[r²SCAN] Ga2In4P3As3 in No. 25: V/N = 25.1 Å3/atom
[r²SCAN] YInSc2Ga2N6 in Cm: D_calc = 5.742 g/cm^3, average nearest-neighbor distance = 2.013 Å, a-axis length = 11.44 Å, length of lattice vector b = 3.310 Å, c = 8.535 Å, β (conventional cell) = 112.3 deg
[MACE-MPA-0 (machine-learned potential)] TiRuCN in Pmm2: V/N = 9.7 Å3/atom
[HSEsol] W2InScN6 in No. 6, under biaxial strain of -1% in the (100) plane: V/N = 13.7 Å3/atom
[PBEsol] wurtzite ZnS in P63mc, +1.5% shear strain between [0001] and [11-20]: E(ε) − E(0) = 0.376 meV per atom, shear stress = 0.425 GPa
[LAK] GaTi4Ge in No. 187 (remark: doubtful: it includes the strain energy of another functional's geometry): formation energy per atom = -0.47 eV per atom
[MS-PBEl] Au3In2As5 in No. 160 (remark: doubtful: it includes the strain energy of another functional's geometry): formation energy per atom = 0.06 eV per atom
[r²SCAN] CuW7 in No. 12: electron-phonon coupling strength λ = 0.296, electron mean free path at room temperature = 10.57 nm